Crystal; Symmetry; Case; Theory; Average volume per atom [Å³/atom]
TiNbCo4Al2; P-4m2; -0.5% biaxial strain in the (001) plane; DFT-PBE; 12.8